First-principles data

formula	space group	case	functional	remark	result
C	Fd-3m	Mg on C's site next to O on C's site, charge -1, spin 1/2, about Cs symmetry, nucleus: C with 4 C at 1.53 to 1.55 Å, 2.34 Å from the atom with the most spin	PBEsol on HSE06 geometries	-	isotropic HFCC for ¹³C 24.2 MHz; b(¹³C) (where A∥ = a + 2b) 2.88 MHz; Voronoi spin population of the atom 0.025 electrons
4H-SiC	-	vanadium substitutional on Si, 4H polytype, charge 0, spin 1/2, on the quasi-cubic site of Si, about Cs symmetry, nucleus: C with 3 Si at 1.87 to 1.88 Å and 1 V at 1.99 Å, 1.99 Å from the atom with the most spin	r²SCAN on HSE06 geometries	in a test radical the isotropic part was over 25% off the all-electron value	isotropic HFCC for ¹³C -16.5 MHz; b(¹³C) (where A∥ = a + 2b) -1.15 MHz